First-principles data

* Al2CuRu in P4/mmm: GGA-PBEsol (remark: without LO-TO splitting) highest-frequency Γ mode without LO–TO splitting 411 cm-1